crystal, space group, theory, reflectivity (450 nm) [%], reflectivity (550 nm) [%], reflectivity (633 nm) [%], reflectivity (650 nm) [%]
tetragonal In₄ZnBa₅, "P4/mmm, No. 123", r2SCAN, 63, 67, 64, 64